DFT results

## In5RuSc [P4/mmm]
r²SCAN results
mean Bader effective charge Q_B of Sc: 1.40 e
mean Bader effective charge Q_B of Ru: -0.90 e
mean Bader effective charge Q_B of In: -0.10 e